DFT results

r2SCAN run on rhombohedral europium hafnium antimonide Eu3Hf3Sb4 in R-3m finished: density = 8.31 g/cm^3, energy relative to the most stable decomposition products = 275 meV per atom, atomisation energy per atom = 4.25 eV/atom, electronic density of states at the Fermi level N(EF) = 1.07 per eV per atom
r2SCAN run on monoclinic K12Ga5Ge7H41 in Pm, (100) surface plane finished: specific surface energy = 0.2 J/m²
r2SCAN run on cubic GeF4 (tetrafluorogermane) in I-43m, (110) surface plane finished: specific surface energy = 0.1 J/m²
r2SCAN run on monoclinic lithium nitride Li5N in C2/m, NSP calculation finished: average volume per atom = 14 Å3/atom
r2SCAN run on orthorhombic sodium cobalt manganese sulfide NaCoMn2S4 in Pmn21, (120) surface plane finished: specific surface energy = 0.5 J/m²
LDA run on trigonal Ti5Sn intermetallic in P-3m1 finished: formation energy from the elements = -0.1 eV/atom
r2SCAN run on tetragonal ordered Ge0.5Si0.5S2 in I-4 finished: formation energy from the elements = -0.6 eV/atom
r2SCAN run on Co3Rh5 in R-3m finished: formation energy from the elements = 0.0 eV/atom